Simulation summary

HSEsol gives Cd2Zn3Se4Te in Imm2 (+3% biaxial strain in the (001) plane) a theoretical smallest valence-to-conduction band gap at the same k-point of 1.318 eV. DFT (PBEsol) predicts that InGa₂PAs₂ in P3m1 has an atomic volume of 23.6 A^3/atom. optB88-vdW predicts that 3R-tungsten disulfide (+2% biaxial strain parallel to (10-10), zero out-of-plane strain) has a min. optical phonon freq. at Γ (imag. as negative) of 282.1 cm⁻¹. SevenNet-0 (machine-learned potential) gives intermetallic AuGaAl in F-43m a G_VRH of 9.96 GPa, a modulus of elasticity (Hill average) of 28.75 GPa, an elastic stiffness c11 of 90.42 GPa, an elastic stiffness c12 of 79.97 GPa and an elastic stiffness c44 of 15.33 GPa. DFT (PBEsol) predicts that wurtzite indium nitride has a K0 of 136 GPa. When it is measured, the bulk modulus is 144 GPa (wurtzite, X-ray diffraction). DFT (r2SCAN) gives the tungsten vanadium nitride WVN₂ in P3m1 ([1-100]–[11-20] shear strain: +5.4%) a density of states within about 0.2 eV of the Fermi energy of 0.651 states/eV per atom, an E_strain of 7.476 meV atom⁻¹ and a τ of 3.916 GPa. DFT (PBEsol) gives Al₅P₄As in Imm2 (under uniaxial strain of -3% in the [100] direction) a hole effective mass (harmonic mean over directions) of 0.407 m0, an E_strain of 7.461 meV atom⁻¹ and a uniaxial stress σ (positive in tension) of -3.810 GPa. DFT (PBEsol) gives Ga₃P₂As in Cm (Cm site ordering) a heat of formation of -0.37 eV atom⁻¹.